First-principles data

GGA-PBEsol run on TiCuZnGe (Pmmm) finished: bulk modulus = 135 GPa
BEEF-vdW run on K2TeBr4 (I4/mmm) finished: volume = 39 Å³/atom
GGA-PBEsol run on NbAsP (P4/nmm) finished: phonon-limited resistivity at 300 K = 37 μΩ cm
PET-MAD-S 1.6+D3(BJ) (machine-learned potential) run on Ga7AlS8 (P3m1) (remark: without LO-TO splitting) finished: top optical phonon = 446 cm-1